Calculated properties

[PW91] cubic BaF2, -3% (110) biaxial strain: energy relative to the unstrained cell = 12.18 meV/atom, mean in-plane stress, positive in tension = -3.009 GPa
[PBEsol] Ta2O5 (tantalum oxide) (Pmmn), +1% (100) biaxial strain: energy relative to the unstrained cell = 3.017 meV/atom, mean in-plane stress, positive in tension = 3.632 GPa